## orthorhombic Mg3 O4 Zn1 (Pmmm)
LAK results
atomic volume: 9 Å³/atom

## tetragonal Ge5 Si4 Sn1 (I$\bar{4}$m2)
GGA-PBEsol results
unit-cell edge length a: 3.994 Å
lattice parameter c: 28.26 Å
theoretical density: 4.378 g/cc
average nearest-neighbor distance ⟨d$_{NN}$⟩: 2.429 Å
minimum first-shell coordination distance d$_{min}$ of Ge: 2.406 Å
longest Ge bond length in the first coordination shell: 2.582 Å

## trigonal Ni2 Se1 Te1 (P$\bar{3}$m1)
PW91 results
atomic volume: 17 Å³/atom

## anti-NiAs-type NbN, P63/mmc symmetry prior to optimization
DFT-LDA results
density of states at the Fermi level: 0.205 states/eV per atom
⟨v$_{F}$⟩: 4.563 10⁵ m/s